crystal & symmetry & case & method & remark & result \\
\hline
KO$_2$Cl & No. 63 & Te$_\text{Cl}$ center, 1 out of 8 & PBEsol & - & calculated gap between the highest occupied and lowest unoccupied levels 0.375 eV \\
GaIn$_4$As$_2$Sb$_3$ & No. 119 & - & HSE06 & - & calculated gap between the highest occupied and lowest unoccupied levels 0.154 eV \\
InCuRhNb & No. 216 & - & r2SCAN+SOC & - & calculated gap between the highest occupied and lowest unoccupied levels 0.063 eV \\
orthorhombic LaGaO3 & Pnma & Ba substituting for La, 1 in 8 & HSE06 & doubtful: the run may have ended in a false, metastable or unconverged electronic or spin state & calculated gap between the highest occupied and lowest unoccupied levels 0.000 eV; highest spin moment of any atom 0.092 μB \\
Bi$_2$Pt$_2$HfMg & No. 43 & Pt$_\text{Mg}^{0}$ center, 24-atom supercell & optPBE-vdW & - & calculated gap between the highest occupied and lowest unoccupied levels 0.000 eV \\
HgCuF$_5$ & No. 2 & - & HISS & - & calculated gap between the highest occupied and lowest unoccupied levels 2.902 eV; highest spin moment of any atom 1.338 μB \\
Zn$_5$Cd$_2$S$_5$Te$_2$ & No. 160 & As$_\text{S}$ center (site 1 of 5), 1 out of 15 & HSE06 & - & calculated gap between the highest occupied and lowest unoccupied levels 0.000 eV \\
ZnHg$_7$Se$_3$Te$_5$ & No. 8 & V$_\text{Hg}^{0}$ center (site 4 of 7), 48-atom supercell & HSE06 & - & calculated gap between the highest occupied and lowest unoccupied levels 0.000 eV \\
MoZnN$_2$ & No. 186 & Zn$_\text{Mo}^{0}$ center, 32-atom supercell & LDA & - & calculated gap between the highest occupied and lowest unoccupied levels 0.000 eV \\
chalcopyrite InCuSe$_2$ & No. 122 & Bi$_\text{In}$ center, 1 out of 8 & BEEF-vdW & - & calculated gap between the highest occupied and lowest unoccupied levels 0.102 eV \\
enargite-type Cu$_3$PSe$_4$ & - & Ni$_\text{P}$ center, 1 out of 4 & vdW-DF2 & - & calculated gap between the highest occupied and lowest unoccupied levels 0.000 eV \\
VOF$_2$ & No. 14 & N$_\text{O}$ center, 1 out of 8 & r2SCAN0 & - & calculated gap between the highest occupied and lowest unoccupied levels 4.466 eV; total spin magnetic moment of the cell 7 μB; highest spin moment of any atom 0.838 μB \\
Al$_3$CuAs$_2$Se$_2$ & No. 115 & Ge$_\text{Al}$ center (next to 2 As and 2 Se), 1 out of 12 & LDA & - & calculated gap between the highest occupied and lowest unoccupied levels 0.000 eV \\
In2Al2AsSb3 & Cm & neutral As-on-In antisite (site 1 of 4), 48-atom cell & r2SCAN+rVV10 & - & calculated gap between the highest occupied and lowest unoccupied levels 0.096 eV \\
Ga$_3$In$_3$P$_2$As$_4$ & No. 1 & Se$_\text{As}$ center (site 3 of 4), 1 out of 8 & MS0 & - & calculated gap between the highest occupied and lowest unoccupied levels 0.000 eV \\
SnMo$_2$S$_6$ & No. 156 & - & LDA+U & - & calculated gap between the highest occupied and lowest unoccupied levels 0.000 eV \\